DFT results

r²SCAN gives Hf$_{3}$CrN$_{5}$ (C2/m) a density of 10.81 g cm⁻³, a decomposition energy ΔE$_{d}$ (compound minus competing phases) of 43 meV/atom and a crystal binding energy relative to isolated atoms of 6.77 eV/atom.

r²SCAN gives GaBa$_{2}$Se$_{3}$ (P2$_{1}$/m) a density of 4.47 g cm⁻³, a decomposition energy ΔE$_{d}$ (compound minus competing phases) of 18 meV/atom and a crystal binding energy relative to isolated atoms of 4.22 eV/atom.

r²SCAN+U predicts that CoGaGeO5 (P2/m) has a density of 5.85 g cm⁻³ and a decomposition energy ΔE$_{d}$ (compound minus competing phases) of 39 meV/atom.

r²SCAN predicts that NbTi$_{2}$NiN$_{5}$ (Cmcm) has a density of 6.03 g cm⁻³, a decomposition energy ΔE$_{d}$ (compound minus competing phases) of 92 meV/atom and a crystal binding energy relative to isolated atoms of 6.05 eV/atom.

r²SCAN+rVV10 predicts that HfPdBi$_{2}$Se$_{6}$ (P$\bar{3}$m1) has a density of 7.57 g cm⁻³, a decomposition energy ΔE$_{d}$ (compound minus competing phases) of 99 meV/atom and a crystal binding energy relative to isolated atoms of 3.90 eV/atom.

r²SCAN predicts that Ni$_{2}$Mn$_{2}$SiAs (R3m) has a density of 6.49 g cm⁻³, a decomposition energy ΔE$_{d}$ (compound minus competing phases) of 116 meV/atom, a crystal binding energy relative to isolated atoms of 4.26 eV/atom and an electronic DOS g(E$_{F}$) of 0.37 per eV per atom.

r²SCAN+rVV10 predicts that InNbS4 (P1) (no spin) has a density of 4.21 g cm⁻³, a crystal binding energy relative to isolated atoms of 4.53 eV/atom and an electronic DOS g(E$_{F}$) of 0.315 per eV per atom.

r²SCAN+rVV10 gives HfZn$_{2}$GeO$_{6}$ (P2$_{1}$/c) a density of 6.61 g cm⁻³, a decomposition energy ΔE$_{d}$ (compound minus competing phases) of 59 meV/atom and a crystal binding energy relative to isolated atoms of 5.49 eV/atom.

r²SCAN+U predicts that MnCuLa$_{2}$O$_{5}$ (P$\bar{6}$m2) has a density of 5.49 g cm⁻³ and an electronic DOS g(E$_{F}$) of 0.01 per eV per atom.

r²SCAN predicts that Sr2YSnN3 (P21/m) has a density of 5.38 g cm⁻³, a decomposition energy ΔE$_{d}$ (compound minus competing phases) of 148 meV/atom and a crystal binding energy relative to isolated atoms of 4.54 eV/atom.

r²SCAN gives Mg7B (P-3m1) a density of 1.88 g cm⁻³, a decomposition energy ΔE$_{d}$ (compound minus competing phases) of 8 meV/atom, a crystal binding energy relative to isolated atoms of 2.30 eV/atom and an electronic DOS g(E$_{F}$) of 0.30 per eV per atom.

r²SCAN+U predicts that NiY$_{2}$SrO$_{5}$ (Immm) has a density of 5.62 g cm⁻³ and a decomposition energy ΔE$_{d}$ (compound minus competing phases) of 53 meV/atom.